DFT-r2SCAN predicts that orthorhombic Mn$_{3}$Co$_{3}$Ni$_{2}$ in Immm ((100) in-plane biaxial strain of +1%) has a net magnetization of 1.80 μB/atom.
r²SCAN+rVV10 gives monoclinic Cr$_{2}$TaHfC$_{4}$ in P2/m (remark: not the ground state) a density of electronic states g(E) within roughly 0.2 eV on either side of the Fermi level of 0.336 states/eV per atom, a spin polarization ratio near the Fermi energy of 56.01 % and a maximum local spin moment of 2.259 μB.
DFT (LDA) gives tetragonal Ti$_{5}$FeZn$_{4}$ in P4/mmm an atomic volume of 13.9 A^3/atom.
rMGGAC gives rhombohedral Al$_{3}$BP$_{4}$ in R3m (remark: doubtful) a CBM effective mass of 0.38 m₀.
evGW@r²SCAN predicts that cubic ordered Cd$_{0.75}$Zn$_{0.25}$Se in P$\bar{4}$3m (keeping the Cd$_{3}$ZnS$_{4}$ lattice) has a theoretical direct band gap of 2.274 eV.
DFT-r2SCAN predicts that tetragonal Au$_{9}$ZnGa$_{2}$ in P4/mmm has a reflectance R at λ = 589 nm of 68.16 %, a 589 nm refractive index of 1.395, an imaginary part of the refractive index at 589 nm of 3.434, a 193 nm refractive index of 1.522 and an imaginary part of the refractive index at 193 nm of 1.682.
DFT-HSE06 predicts that orthorhombic In$_{3}$AlSbP$_{2}$As in Ima2 ((001) in-plane biaxial strain of -1%) has a theoretical energy gap of 0.73 eV.
rSCAN gives tetragonal Rb$_{2}$MnBr$_{4}$ in I4/mmm (remark: not the ground state) a maximum local spin moment of 4.508 μB.
DFT-PBEsol predicts that orthorhombic ordered SnSe$_{0.75}$Te$_{0.25}$ in Cmmm ((010) in-plane biaxial strain of +2.4%) has an atomic volume of 28.7 A^3/atom.
DFT (LDA) gives monoclinic ScTa$_{5}$ in C2/m a theoretical energy gap of 0.00 eV.
DFT-PBEsol predicts that orthorhombic Sr$_{2}$TaNO$_{3}$ in Immm (remark: doubtful) has a CBM effective mass of 0.24 m₀.
GAM gives Li2SrGeSe4 in I-42m (at 1 GPa) a median of the energy distribution of optical transitions of 5.486 eV.